First-principles data

Zr2SSeTe2 (R3m); DFT-PBEsol (remark: doubtful: it includes the strain energy of another functional's geometry); ΔH_f -1.0 eV per atom
VHf3C2Si2 (P3m1); DFT-PBEsol (remark: without LO-TO splitting); top zone-centre optical mode 615 cm-1
Lu2Si2Se7 (C2/m); DFT-r2SCAN (remark: without LO-TO splitting); top zone-centre optical mode 428 cm-1
lithium scandium lead oxide (LiScPb2O6) (R3), +0.8% uniaxial strain along [11-20]; DFT-PBEsol; E(ε) − E(0) 0.351 meV/atom; uniaxial stress (tension positive) 1.126 GPa
intermetallic Cd8Al (I4/mmm); HSE03; calculated bandgap 0.0 eV
Sr2MnSnO6 (I4/m), +2.4% biaxial strain in the (001) plane, other dimensions held; LDA+U; magnetic moment 0.3 μB per atom
BaLaN4 (C2); PET-OMAD-S (machine-learned potential); lowest optical phonon frequency at Γ (imaginary shown as negative) 77.40 cm-1
TaRhCu4 (F-43m); PBEsol+DMFT; maximum PM-phase persistent d-shell moment 0.000 μB; max. instantaneous d moment 1.195 μB; quasiparticle mass enhancement 1/Z 1.025
magnesium zinc mercury chloride (MgZnHgCl6) (Cm); rVV10; ΔH_f -1.3 eV per atom
potassium lanthanum tin oxide (KLaSn2O6) (Imm2); DFT-HSE06; calculated bandgap 3.4 eV
intermetallic NaAuZn2Sn (I4mm); r2SCAN+SOC; DOS within ~0.2 eV of E_F 0.422 states/eV per atom
BaHfRhP2 (F222); DFT-HSE06; DOS within ~0.4 eV of E_F 0.306 states/eV per atom; max. Γ phonon freq. (computed cell) 353.3 cm-1
4H-ZnS (P63mc), +2.4% uniaxial strain along [11-20], other dimensions held; vdW-DF3-opt2; E(ε) − E(0) 3.131 meV/atom; uniaxial stress (tension positive) 2.781 GPa
magnesium cadmium zinc selenide (Mg2CdZnSe4) (P3m1); DFT-r2SCAN (remark: without LO-TO splitting); top zone-centre optical mode 321 cm-1
copper gallium germanide (Cu6GaGe) (P-6m2), on the lattice of Cu6SnGe; DFT-PBEsol; DOS within ~0.2 eV of E_F 0.330 states/eV per atom
vanadium monophosphide (VP) (Cmcm); SevenNet-l3i5 (machine-learned potential) (remark: doubtful: it relaxed to a cell whose proportions differ from the given one's by over 8%; without LO-TO splitting); top zone-centre optical mode 356 cm-1